DFT results

- Al₃As₂Sb [P3m1, No. 156]: PET-OMat-S (machine-learned potential) (remark: without LO-TO splitting) highest-frequency Γ mode without LO–TO splitting 366 cm⁻¹